Simulation summary

Q: What does r²SCAN give for the (110) surface of Mn2NiZn [Fm-3m]?
A: The surface formation energy is 1.57 J m-2.